Calculated properties

zircon-type ZrSiO4, Re at the Si position (Re_Si) / r2SCAN / net atomic charge of Re from Bader analysis, defect charge state +3 2.99 e / net atomic charge of Re from Bader analysis, defect charge state +2 2.71 e / net atomic charge of Re from Bader analysis, defect charge state +1 2.43 e / net atomic charge of Re from Bader analysis, defect charge state 0 2.11 e / net atomic charge of Re from Bader analysis, defect charge state -3 1.11 e / net atomic charge of Re from Bader analysis, defect charge state -5 0.38 e